DFT results

At the DFT (PBEsol) level, In2AgCuS4 in I-4, No. 82 shows a density of 4.937 g/cm³, a mean distance to the nearest neighbour of 2.362 Å, a lattice constant a of 5.615 Å, a lattice constant c of 11.29 Å, a mean distance from Cu to its 4 nearest neighbours of 2.285 Å and a mean distance from Ag to its 4 nearest neighbours of 2.498 Å.
According to rVV10, HfZrS2Te2 in P-3m1 has a density of 6.074 g/cm³, a mean distance to the nearest neighbour of 2.755 Å, a lattice constant a of 3.827 Å, a lattice constant c of 12.70 Å and a mean distance from the Zr site to its 6 nearest neighbours of 2.621 Å.